Simulation summary

Formula & Space group & Case & Functional & Remark & Work function Φ [eV] & observed \\
\hline
Al2Ni3(1 0 0) & Fdd2 & 8.4 Å film & SOGGA & - & 4.78 & - \\
VB3(11-20) & R-3m & 5.8 Å film & PBEsol & - & 4.92 & - \\
MnHfSb2 & P-3m1 & (10-10) surface, 10.3 Å film & BLYP & - & 4.24 & - \\
Y3Zn2Ga & - & (110) film, about 8 Å thick, with Sn for the outermost Ga & r2SCAN & - & 3.84 & - \\
Au2GeBi2 & P-1 & (010) surface, 12.0 Å film & HSE06 & - & 4.09 & - \\
USbTe & P4/nmm & (100) surface, 8.5 Å film & PBEsol & - & 4.06 & - \\
PtRh2Ru(1 0 0) & I4/mmm & 5.7 Å film & HSE06 & - & 4.98 & - \\
MoRu2Co & P-6m2 & (11-20) surface, 6.7 Å film & PBEsol & - & 4.31 & - \\
CoGe & Pnma & (100) surface, 10.7 Å film & BEEF-vdW & doubtful & 4.91 & - \\
Ga2Mn2Se5 & P-3m1 & 2D sheet, 2 layers & r2SCAN+rVV10 & not the ground state & 4.07 & - \\
GaPtZr4(1 0 1) & P4/mcc & 8.4 Å film & AM05 & - & 3.20 & - \\
AgNiPt2(11-20) & R-3m & 6.8 Å film & PBEsol & - & 4.69 & - \\
AlPdTi(10-10) & P63/mmc & 7.7 Å film & r2SCAN+SOC & - & 4.83 & - \\
Au4Ag5In & C2/m & (100) surface, 21.7 Å film & PBEsol & doubtful: the k-mesh, or the interpolation on it, may be too coarse & 4.56 & - \\
Ca5Ga & P4/mmm & (110) surface, 10.6 Å film & HSE06 & - & 2.86 & - \\
Au4ScCa & - & (110)-oriented slab, about 10 Å thick, with Ag for the outermost Au & vdW-DF & - & 3.07 & - \\
Al2CuCoRu2(1 0 1) & P4/mmm & 8.3 Å film & optB86b-vdW & - & 4.38 & - \\
Sc3Ru2Co & Cmmm & (010) surface, 13.3 Å film & r2SCAN & - & 4.17 & - \\
Ni2RuW(1 0 0) & I4/mmm & 5.4 Å film & PBEsol & - & 4.73 & - \\
indium metal (In) & P4132 & (0 0 1) surface, 8.1 Å film & r2SCAN+rVV10 & - & 4.04 & In (phase not stated): work function = 4.12 eV (polycrystal or average over low-index faces) \\
Ti4SbN2S(11-20) & P-6m2 & 7.9 Å film & BLYP & - & 3.26 & - \\
Ga4CuNi2Y(11-20) & R-3m & 4.1 Å film & vdW-DF2 & - & 4.55 & - \\
Pt3W(1 0 0) & Pmmn & 6.8 Å film & optB88-vdW & - & 5.54 & - \\
Co3Fe(11-20) & R-3m & 3.7 Å film & PBEsol & - & 4.34 & - \\